DFT results

TASK run on interstitial hydrogen near the interface between amorphous HfO₂ and the underlying amorphous SiO₂, site in a-SiO₂ at 0.8 Å from interface no. 1, bound to 1 O in the +1 state and to 1 Hf in the -1 state (remark: one site in one model; a metastable level in HSE06; the H stays a proton, with its electrons on the stack's own atoms; not converged with the cell's size; the same calculation in HSE06 missed its lab check) finished: transition level above valence band of amorphous HfO2 (+1/0) = 4.43 eV